Task: estimate the PET-OMAD-S (machine-learned potential) result for ordered Sn$_{0.5}$Si$_{0.375}$Ge$_{0.125}$ in P3m1, trigonal (+1.5% biaxial strain parallel to (0001), zero out-of-plane strain).
Answer: energy relative to the unstrained cell 4.959 meV/atom and mean in-plane stress, positive in tension 1.869 GPa

Task: estimate the MACE-MPA-0 (machine-learned potential) result for BaMn$_{2}$As$_{2}$ in I4/mmm, tetragonal (-2% equibiaxial strain in (100)).
Answer: energy relative to the unstrained cell 7.038 meV/atom and mean in-plane stress, positive in tension -2.831 GPa

Task: estimate the PET-MAD-S 1.6 (machine-learned potential) result for Hf$_{5}$Au$_{3}$ in P4/mmm, tetragonal (+3% [110]/[001] shear strain).
Answer: energy relative to the unstrained cell 4.047 meV/atom and shear stress 2.170 GPa

Task: estimate the r2SCAN result for Pt$_{2}$Ge$_{2}$TeSe in P2$_{1}$, monoclinic (uniaxial [010] strain of -2%).
Answer: energy relative to the unstrained cell 5.917 meV/atom and uniaxial stress, positive in tension -4.755 GPa

Q: What does PET-MAD-S 1.6 (machine-learned potential) give for NbCo2NiSi5 in P3m1 (+1% uniaxial strain along [1-100])?
A: The energy relative to the unstrained cell is 0.991 meV/atom and the uniaxial stress, positive in tension is 2.307 GPa.

Task: estimate the PBEsol result for B2 IrAl in Pm$\bar{3}$m, cubic (uniaxial [001] strain of +1.5%).
Answer: energy relative to the unstrained cell 2.148 meV/atom and uniaxial stress, positive in tension 2.060 GPa

Q: What does PET-OMAD-S (machine-learned potential) give for InGa$_{3}$Al$_{2}$N$_{6}$ in C222, orthorhombic (-2% equibiaxial strain in (001))?
A: The energy relative to the unstrained cell is 7.161 meV/atom and the mean in-plane stress, positive in tension is -5.008 GPa.

Task: estimate the LDA result for a 2D sheet of ZrSe$_{3}$ (biaxial in-plane strain ε = +4.8%).
Answer: energy relative to the unstrained cell 36.09 meV/atom and mean in-plane stress, positive in tension 4.680 N/m

Task: estimate the MACE-MPA-0 (machine-learned potential) result for Ti$_{2}$W$_{7}$ in P$\bar{3}$m1, trigonal (uniaxial [1$\bar{1}$00] strain of +3.6%).
Answer: energy relative to the unstrained cell 17.82 meV/atom and uniaxial stress, positive in tension 9.585 GPa

Q: What does SevenNet-l3i5 (machine-learned potential) give for La$_{2}$Zr$_{2}$O$_{7}$ in C2/m, monoclinic (+3% equibiaxial strain in (001))?
A: The energy relative to the unstrained cell is 13.92 meV/atom and the mean in-plane stress, positive in tension is 3.864 GPa.

Task: estimate the r2SCAN result for cubic double perovskite Sr$_{2}$AlNbO$_{6}$ (-3% equibiaxial strain in (001)).
Answer: energy relative to the unstrained cell 25.84 meV/atom and mean in-plane stress, positive in tension -12.40 GPa

Task: estimate the PBEsol result for Sc$_{5}$AlGaN$_{7}$ in R3m, rhombohedral (-1.5% equibiaxial strain in (0001)).
Answer: energy relative to the unstrained cell 8.119 meV/atom and mean in-plane stress, positive in tension -8.188 GPa

Task: estimate the PET-OMAD-S (machine-learned potential) result for B19 NbPt (+1.2% [010]/[001] shear strain).
Answer: energy relative to the unstrained cell 0.492 meV/atom and shear stress 0.655 GPa

Task: estimate the r2SCAN result for La2Cu2O5 in Pbam (-2.4% biaxial strain in the (001) plane) (remark: doubtful).
Answer: energy relative to the unstrained cell 12.27 meV/atom

Task: estimate the r2SCAN result for Sn$_{5}$Ge$_{10}$Pb in P3m1, trigonal (+2% biaxial strain parallel to (0001), zero out-of-plane strain) (remark: doubtful).
Answer: energy relative to the unstrained cell 8.146 meV/atom

Task: estimate the CHGNet 0.3.0 (machine-learned potential) result for MoWN4 in P-6m2 (+3% biaxial strain in the (11-20) plane).
Answer: energy relative to the unstrained cell 16.80 meV/atom and mean in-plane stress, positive in tension 9.172 GPa

Q: What does PBEsol give for ZnSnP14 in Pnma (-1.5% uniaxial strain along [010])?
A: The energy relative to the unstrained cell is 2.165 meV/atom and the uniaxial stress, positive in tension is -2.436 GPa.

Q: What does MACE-MPA-0 (machine-learned potential) give for CsRbIrCl$_{4}$Br$_{2}$ in I$\bar{4}$m2, tetragonal (+3.6% biaxial strain parallel to (001), zero out-of-plane strain)?
A: The energy relative to the unstrained cell is 5.834 meV/atom and the mean in-plane stress, positive in tension is 0.728 GPa.

Q: What does PET-OMat-S (machine-learned potential) give for BaEu$_{2}$Cu$_{6}$Al$_{3}$ in C2/m, monoclinic (+3.6% equibiaxial strain in (010))?
A: The energy relative to the unstrained cell is 16.07 meV/atom and the mean in-plane stress, positive in tension is 3.089 GPa.

Q: What does r2SCAN give for Ba4Zr3S10 in I4/mmm (-1.5% uniaxial strain along [110])?
A: The energy relative to the unstrained cell is 1.680 meV/atom and the uniaxial stress, positive in tension is -1.359 GPa.

Task: estimate the PBEsol result for MgTi$_{2}$TaO$_{6}$ in R3, rhombohedral (+0.8% equibiaxial strain in (0001)).
Answer: energy relative to the unstrained cell 1.155 meV/atom and mean in-plane stress, positive in tension 2.347 GPa

Task: estimate the r2SCAN+D3(BJ) result for ZrTe$_{5}$ in Cmcm, orthorhombic (-3% equibiaxial strain in (001)).
Answer: energy relative to the unstrained cell 11.56 meV/atom and mean in-plane stress, positive in tension -1.942 GPa

Q: What does PBEsol give for Ta$_{2}$Co$_{2}$Al in P4/mbm, tetragonal (-1.5% equibiaxial strain in (001)) (remark: doubtful)?
A: The energy relative to the unstrained cell is 5.151 meV/atom.

Q: What does r2SCAN+rVV10 give for MoO$_{3}$ in Cmcm, orthorhombic (-1.6% equibiaxial strain in (100))?
A: The energy relative to the unstrained cell is 5.073 meV/atom and the mean in-plane stress, positive in tension is -3.882 GPa.